First-principles data

ScZrRuCo (P4mm, No. 99), biaxial ε∥ = +1.2%, (100) plane; optPBE-vdW; electronic density of states near the Fermi level (within about 0.2 eV): 0.448 states/eV per atom; mean Fermi speed: 3.254 10⁵ m/s; energy difference ΔE with respect to the unstrained lattice: 4.346 meV per atom; average in-plane normal stress (+ tensile, − compressive): 3.561 GPa
BaPd2P2 (I4/mmm, No. 139); MS1; electronic density of states near the Fermi level (within about 0.2 eV): 0.629 states/eV per atom
TiNb2Mn3 (P4/mmm, No. 123); r2SCAN+rVV10; electronic density of states near the Fermi level (within about 0.2 eV): 0.525 states/eV per atom; spin polarization near the Fermi level: -47.41 %; maximum site-projected spin moment: 0.521 Bohr magnetons
LaCaSi4 (I-4m2, No. 119); DFT (LDA); electronic density of states near the Fermi level (within about 0.2 eV): 0.382 states/eV per atom
Ba2IrO4 (I4/mmm, No. 139), biaxial ε∥ = -1%, (110) plane; hybrid DFT (HSE06); electronic density of states near the Fermi level (within about 0.2 eV): 0.389 states/eV per atom; energy difference ΔE with respect to the unstrained lattice: 2.058 meV per atom; average in-plane normal stress (+ tensile, − compressive): -2.265 GPa
LaAgSi (I41md, No. 109); r2SCAN+SOC; electronic density of states near the Fermi level (within about 0.2 eV): 0.649 states/eV per atom
MgNbSb (P4/nmm, No. 129); rev-vdW-DF2; electronic density of states near the Fermi level (within about 0.2 eV): 0.859 states/eV per atom
BaMg (Pm-3m, No. 221); DFT (r2SCAN); electronic density of states near the Fermi level (within about 0.2 eV): 0.813 states/eV per atom; mean Fermi speed: 5.288 10⁵ m/s; Hill-averaged shear modulus GH: 11.89 GPa; VRH Young's modulus: 28.84 GPa; elastic modulus C11: 25.18 GPa; elastic modulus C12: 12.51 GPa
Pd2Pt2Al (C2/m); LDA (VWN); electronic density of states near the Fermi level (within about 0.2 eV): 0.807 states/eV per atom
Cu3Ni (Fm-3m, No. 225), at the lattice parameters of Cu3Al; hybrid DFT (HSE06); electronic density of states near the Fermi level (within about 0.2 eV): 0.276 states/eV per atom; maximum site-projected spin moment: 0.000 Bohr magnetons
CuSiP2 (P-4m2, No. 115); DFT (PBEsol); electronic density of states near the Fermi level (within about 0.2 eV): 0.330 states/eV per atom; mean Fermi speed: 5.038 10⁵ m/s; Hill-averaged shear modulus GH: 41.08 GPa; VRH Young's modulus: 109.0 GPa; elastic modulus C11: 142.7 GPa; elastic modulus C12: 74.65 GPa
D022 TiAl3 (I4/mmm); DFT (r2SCAN); electronic density of states near the Fermi level (within about 0.2 eV): 0.406 states/eV per atom; mean Fermi speed: 5.007 10⁵ m/s
Ru3AlNi2 (P3m1); r2SCAN+rVV10; electronic density of states near the Fermi level (within about 0.2 eV): 0.777 states/eV per atom
Hf3ZrRh2 (P4/mmm), on the lattice of Hf3TaRh2; DFT (PBEsol); electronic density of states near the Fermi level (within about 0.2 eV): 0.773 states/eV per atom; direction-averaged ωp: 4.404 eV; basal-plane Drude plasma energy ħω_p: 4.881 eV; ωp ∥ c: 3.245 eV; direction-averaged ρλ: 11.39 10⁻¹⁶ Ω m²; ρ0λ within the basal plane: 9.302 10⁻¹⁶ Ω m²
La2PdSi3 (Pmm2, No. 25), biaxial ε∥ = +3%, (001) plane; hybrid DFT (HSE06); electronic density of states near the Fermi level (within about 0.2 eV): 0.275 states/eV per atom; energy difference ΔE with respect to the unstrained lattice: 19.40 meV per atom; average in-plane normal stress (+ tensile, − compressive): 4.654 GPa
TaN2F4 (P-1); rVV10; electronic density of states near the Fermi level (within about 0.2 eV): 0.683 states/eV per atom
Au3AsTe4 (I-42m, No. 121), biaxial ε∥ = +1.5%, (001) plane; hybrid DFT (HSE06); electronic density of states near the Fermi level (within about 0.2 eV): 0.228 states/eV per atom; energy difference ΔE with respect to the unstrained lattice: 1.802 meV per atom; average in-plane normal stress (+ tensile, − compressive): 0.652 GPa
Ag5Pd (P-62m, No. 189); optB88-vdW; electronic density of states near the Fermi level (within about 0.2 eV): 0.282 states/eV per atom
Hf2CoN (Cmcm, No. 63), uniaxial [010] strain of -1.6%; DFT (r2SCAN); electronic density of states near the Fermi level (within about 0.2 eV): 0.622 states/eV per atom; energy difference ΔE with respect to the unstrained lattice: 2.709 meV per atom; stress along the uniaxial loading direction (positive for tension): -4.045 GPa
Zr6PtZn (Pm-3, No. 200); r2SCAN+SOC; electronic density of states near the Fermi level (within about 0.2 eV): 1.181 states/eV per atom
Hf2InN (P63/mmc, No. 194), biaxial ε∥ = +3%, (11-20) plane; WC; electronic density of states near the Fermi level (within about 0.2 eV): 0.374 states/eV per atom
MgZn4Te5 (R-3m); TPSS; electronic density of states near the Fermi level (within about 0.2 eV): 0.372 states/eV per atom
MgHf2Rh (P4mm), at 6 GPa; DFT (PBEsol); electronic density of states near the Fermi level (within about 0.2 eV): 0.421 states/eV per atom; mean Fermi speed: 4.361 10⁵ m/s
ZrPt3B (Pm-3m, No. 221); DFT (PBEsol); electronic density of states near the Fermi level (within about 0.2 eV): 0.879 states/eV per atom
Y3NiCu2Al3 (P-62m, No. 189); optB86b-vdW; electronic density of states near the Fermi level (within about 0.2 eV): 0.798 states/eV per atom
BaLaTe2 (R-3m, No. 166), biaxial ε∥ = -1%, (0001) plane; DFT (r2SCAN); electronic density of states near the Fermi level (within about 0.2 eV): 0.505 states/eV per atom; mean Fermi speed: 5.251 10⁵ m/s; energy difference ΔE with respect to the unstrained lattice: 1.321 meV per atom; average in-plane normal stress (+ tensile, − compressive): -0.574 GPa
Ti2IrCu5 (C222, No. 21); rSCAN; electronic density of states near the Fermi level (within about 0.2 eV): 0.492 states/eV per atom
ordered Ba0.5Sr0.5CuZn (P-3m1, No. 164); DFT (PBEsol) (remark: doubtful); electronic density of states near the Fermi level (within about 0.2 eV): 0.602 states/eV per atom
Lu2Pd2PBiO2 (P4mm, No. 99), at the lattice parameters of La2Pd2PBiO2; DFT (r2SCAN); electronic density of states near the Fermi level (within about 0.2 eV): 0.587 states/eV per atom
TiHfMoSi6 (P2, No. 3); hybrid DFT (HSE06); electronic density of states near the Fermi level (within about 0.2 eV): 0.208 states/eV per atom
RuCo2Ga (Fm-3m, No. 225); hybrid DFT (HSE06); electronic density of states near the Fermi level (within about 0.2 eV): 0.282 states/eV per atom; spin polarization near the Fermi level: -2.61 %; Hill-averaged shear modulus GH: 81.08 GPa; VRH Young's modulus: 206.8 GPa; elastic modulus C11: 209.9 GPa; elastic modulus C12: 125.2 GPa
Sr2PdCuAs2 (P-6m2, No. 187); WC; electronic density of states near the Fermi level (within about 0.2 eV): 0.287 states/eV per atom